Calculated properties

Formula	Symmetry	Case	Method	Result
orthorhombic Sn3ZnO4	Amm2	-2% biaxial strain in the (001) plane	r2SCAN+D3(BJ)	lowest zone-center optical phonon frequency (negative if imaginary) 78.68 cm-1
tetragonal Ti3Pt4	I4/mmm	-	GGA-PBEsol	lowest zone-center optical phonon frequency (negative if imaginary) 64.84 cm-1
tetragonal Sr2PtH4	I4/mmm	+2% biaxial strain in the (001) plane	HSE	lowest zone-center optical phonon frequency (negative if imaginary) 76.18 cm-1
monoclinic Ga2AlPAs2	Cm	-	GGA-PBEsol	lowest zone-center optical phonon frequency (negative if imaginary) 82.13 cm-1; lattice thermal conductivity at room temperature, averaged over x, y and z 29.38 W m-1 K-1; isotopically pure lattice thermal conductivity κ_pure at room temperature, averaged over x, y and z 29.82 W m-1 K-1